Li8TiO6 (P63cm) / DFT-HSE06 / theoretical least direct gap 6.01 eV